formula  system  functional  remark  Si 2p3/2 binding energy (referenced to the vacuum level of the adsorbate-free surface, calibrated to one measured line) [eV]  Si 2p3/2 BE shift from the substrate signal [eV]  Si 2p3/2 BE shift from the substrate line (initial-state part only) [eV]  final-state contribution to the Si 2p3/2 core-level shift relative to the substrate peak [eV]
dimerized Si(100) (2×1) with a monolayer of H, one on each dimer atom  surface Si atom (bonded to H and 2 Si, and to N of the adsorbate; 0.1 Å above the adsorbate-free surface's top heavy atom; one of 2 alike) beside reacted NO (inserted into a surface Si-Si bond), adsorption density 0.85 nm⁻²  r2SCAN ΔSCF on r2SCAN+rVV10 geometries  its lab check passed, but had no case like this; other products may be lower  104.70  0.85  0.33  0.52